DFT results

solid Zr(C20H29)(C7H7) (C20H29 has SMILES c1c(C2CCCC2)c[c-](C2CCCC2)c1C1CCCC1, C7H7 has SMILES C1=CC=C[CH-]C=C1), molecular crystal, space group Pna21, 8 formula units per primitive cell, an ordered model of a disordered crystal
functional: rev-vdW-DF2
Zr-C bond length (avg.): 2.414 angstrom
shortest C···H contact between neighbouring molecules: 2.53 angstrom
shortest intermolecular hydrogen–hydrogen contact distance: 2.10 angstrom
shortest intermolecular carbon–carbon contact distance: 3.43 angstrom